compound, space group, case, functional, remark, result
Zr3N, R-3c, "-2.25% biaxial strain in the (0001) plane, other dimensions held", DFT (PBEsol), without LO-TO splitting, highest zone-center phonon frequency 546 cm-1
tetragonal TaIrCo2, #123, -, SevenNet-0 (machine-learned potential), -, elastic constant C44 72.10 GPa; Poisson's ratio (Hill average) 0.377; longitudinal speed of sound in a polycrystal 4.461 km/s; transverse speed of sound in a polycrystal 1.983 km/s; elastic Debye temperature 282.4 K
Hg2SSe, R-3m, -, MACE-MPA-0 (machine-learned potential), -, bulk modulus 60 GPa
rhombohedral MoSTe, #160, -, DFT (LDA), without LO-TO splitting, highest zone-center phonon frequency 416 cm-1